DFT results

Task: estimate the r2SCAN result for ZrGe in Cmcm (remark: without LO-TO splitting).
Answer: top zone-centre optical mode 250 cm-1

Q: What does PET-OMat-S (machine-learned potential) give for sodium gallate (NaGaO2) in No. 166 ((0001)-plane biaxial strain: +3%, cell clamped out of plane) (remark: without LO-TO splitting)?
A: The top zone-centre optical mode is 506 cm-1.

Q: What does PBEsol give for HgSTe3Zn3 in No. 160 (remark: without LO-TO splitting)?
A: The top zone-centre optical mode is 301 cm-1.

Task: estimate the PET-OMAD-S (machine-learned potential) result for InZn6Zr2 in No. 191 (remark: without LO-TO splitting).
Answer: top zone-centre optical mode 209 cm-1

Q: What does PBEsol give for Co2Ga3 in P-3m1 (remark: without LO-TO splitting)?
A: The top zone-centre optical mode is 288 cm-1.

Task: estimate the GFN1-xTB (tight binding) result for Co3MoSi4 in No. 146 (remark: without LO-TO splitting).
Answer: top zone-centre optical mode 397 cm-1

Q: What does PET-OMAD-S (machine-learned potential) give for BaMg2P2 in Fddd (remark: without LO-TO splitting)?
A: The top zone-centre optical mode is 379 cm-1.

Task: estimate the PBEsol result for Ca4Cl5P in No. 12 (remark: without LO-TO splitting).
Answer: top zone-centre optical mode 294 cm-1